First-principles data

According to DFT-HSE06, a neutral oxygen self-interstitial in monoclinic TiMg$_{4}$SiO$_{8}$ (C2/m, monoclinic) (28-atom host supercell) has a theoretical widest gap near the Fermi level of 4.819 eV and a theoretical gap between filled and empty levels of 4.819 eV.
At the DFT-r2SCAN level, Ba2CaNbO6 (C2/m) shows a lattice constant a of 10.41 Å, a lattice constant b of 5.998 Å, a lattice constant c of 6.049 Å, a density of 5.431 g/cm³, a mean distance to the nearest neighbour of 2.168 Å and a β of the conventional cell of 125.4 °.